Computed values

Within binary-encounter-Bethe (BEB) theory on G0W0 levels//ωB97X-D3(BJ), gaseous BMe2(NH2) (name: aminodimethylborane) (remark: not checked against measurements) is found to have an electron energy at the peak of the ionization cross section of 73 eV.
Within binary-encounter-Bethe (BEB) theory on G0W0 levels//ωB97X-D3(BJ), gaseous SiCl3(NHtBu) (name: (tert-butylamino)trichlorosilane) (remark: not checked against measurements) is found to have an electron energy at the peak of the ionization cross section of 72 eV.
gaseous Mg(NH2) (name: amidomagnesium) was studied in binary-encounter-Bethe (BEB) theory on G0W0 levels//ωB97X-D3(BJ) (remark: not checked against measurements), where its electron energy at the peak of the ionization cross section equals 54 eV.
Within binary-encounter-Bethe (BEB) theory on G0W0 levels//ωB97X-D3(BJ), gaseous CFBr2I (name: dibromofluoroiodomethane) (remark: not checked against measurements) is found to have an electron energy at the peak of the ionization cross section of 66 eV.